Crystal, Case, Functional, Remark, Result
reaction Mo(C6H6)2* → Mo(cyclo[CCHCHCHCHCH])(C6H6)* + H* on Mo(110) precovered with 11.4 H per nm², A = 1.75 nm², r²SCAN+rVV10//rev-vdW-DF2, "the same calculation in rev-vdW-DF2 missed its lab check on clean surfaces' barriers; the barrier may be too high, as the path starts above the reactants' lowest state; any barrier to entering the layer is left out", apparent activation energy relative to the gas-phase reactant -1.12 eV
the reaction Ru(dmbd)(CO)3* → Ru(CO)3* + dmbd* on Ru(0001) precovered with 7.5 O per nm², "1.59 nm² cell, dmbd: 2,3-dimethylbutadiene", RPBE//rev-vdW-DF2, "a lower path may have been missed; only an estimate, as no saddle converged", apparent activation energy relative to the gas-phase reactant 1.27 eV
HF(ads) → F(ads) + H(ads) on Rh(111) with 13.9 F atoms per nm² preadsorbed, A = 1.01 nm², optB88-vdW//rev-vdW-DF2, the same calculation in rev-vdW-DF2 missed its lab check on clean surfaces' barriers; the top lies below the separated reactants or products, "apparent activation energy relative to the gas-phase reactant 2.25 eV; ETS(covered) − ETS(clean), both relative to the gas phase 1.88 eV"